Formula & Space group & Case & Theory & Remark & Effective mass of electrons [mₑ] \\
\hline
Cs$_4$HfZrI$_8$Br$_4$ & #12 & - & PBE & doubtful & 1.08 \\
WMoO$_6$ & #26 & - & PBEsol & - & 0.78 \\
Sr2HfTiO6 & I4/m & - & r²SCAN & doubtful & 0.80 \\
HfTiCl$_8$ & #3 & - & PBE+D3(BJ) & doubtful & 4.78 \\
SnGeS$_2$Se$_2$ & #6 & - & PBE+D3(BJ) & doubtful: the gap is so narrow that the bands may be inverted & 0.40 \\
In$_5$GaTe$_2$Se$_4$ & - & nanosheet & PBEsol & - & 0.17 \\
lanarkite (Pb$_2$SO$_5$) & - & - & PW91 & - & 0.57 \\
InAlO$_3$ & #167 & - & PBEsol & - & 0.28 \\